Simulation summary

HSE06 (partly with r²SCAN force constants) + T-matrix and Boltzmann transport gives Mo at the Si position (Mo_Si) in 3C-SiC (q = +2, no scattering by free electrons or holes) (remark: the same calculation in r2SCAN missed its lab check on dopants that give free carriers; the defect's scattering is probably a little low; may not be converged in the phonon mesh; from a small supercell, whose images affect the defect strongly) a lattice thermal conductivity at 300 K (1e17 defects/cm³) of 538 W/(m K), a lattice thermal conductivity at 300 K (1e18 defects/cm³) of 511 W/(m K), a lattice thermal conductivity at 300 K (1e19 defects/cm³) of 399 W/(m K) and a lattice thermal conductivity at 300 K (1e20 defects/cm³) of 206 W/(m K).